Computed values

Task: estimate the DFT (r2SCAN) result for BaMg6Zn6 (space group Immm, #71).
Answer: average net Bader charge per Ba atom 0.90 e and average net Bader charge per Zn atom -1.32 e

Q: What does DFT (r2SCAN) give for Pd15AgSn4 (space group P4/mmm, #123)?
A: The Sn 5p electron count per atom (filled states) is 2.4 and the occupied Sn 5p band centre relative to EF is -4.24 eV.

Task: estimate the r2SCAN+U+rVV10 result for In2CrCl2F2 (space group P-1, #2).
Answer: electron effective mass along a direction 22° from [100] 0.41 m₀, electron m* at 8° relative to [101] 1.4 m₀ and electron effective mass m* along a direction tilted 9° from the reciprocal axis b* 4.0 m₀

Q: What does r2SCAN+rVV10 give for bobierrite (Mg3(PO4)2·8H2O)?
A: The electron effective mass parallel to the layers is 0.55 m₀, the electron DOS effective mass is 0.54 m₀, the conduction-band effective DOS at 300 K is 1e+19 cm^-3, the energy separation between the two lowest conduction bands is 0.81 eV, the hole effective mass is 27 m₀ and the in-plane hole mass is 18 m₀.

Q: What does DFT (r2SCAN) give for Sr3Pd3Al8 (space group Immm)?
A: The Pd–Al nearest-neighbor distance is 2.53 angstrom, the Sr–Pd nearest-neighbor distance is 3.15 angstrom and the Sr–Al nearest-neighbor distance is 3.28 angstrom.

Q: What does DFT (r2SCAN) give for BaMg11Ag (space group C2/m, #12)?
A: The bulk modulus B is 37 GPa.

Q: What does DFT (r2SCAN) give for Sc2TiNi3 (space group Immm, #71)?
A: The Ti–Ni nearest-neighbor distance is 2.42 angstrom and the Sc–Ni nearest-neighbor distance is 2.66 angstrom.

Task: estimate the DFT (r2SCAN) result for Ti8Al4C3O (space group P-3m1, #164).
Answer: CIELAB lightness L* 74, color coordinate a* 0.00, CIELAB b* 2 and chroma C* 2

Task: estimate the DFT (r2SCAN) result for the 119Sn Mössbauer spectrum of CaSn(PO4)2 (space group C2/c).
Answer: Sn Mössbauer shift δ (w.r.t. CaSnO3 or SnO2) -0.14 mm/s, Sn quadrupole splitting 0.63 mm/s, Vzz at the Sn nucleus -7.17 ×10²¹ V/m² and EFG asymmetry (Sn) 0.57

Task: estimate the r2SCAN+U result for Sr4FeNbO8 (space group Cmmm, #65).
Answer: a-axis electron effective mass 0.70 m₀ and electron mass parallel to the c-axis 3.2 m₀

Task: estimate the DFT (r2SCAN) result for AmTa4O11 (space group P6322).
Answer: average QTAIM atomic volume of Am 20.3 Å³, average QTAIM atomic volume of Ta 9.1 Å³ and average QTAIM atomic volume of O 13.4 Å³

Task: estimate the DFT (r2SCAN) result for Hf3Ti2Ge3 (space group P6_3/mcm, #193).
Answer: ρλ along the worst axis 30.8 ×10⁻¹⁶ Ω m²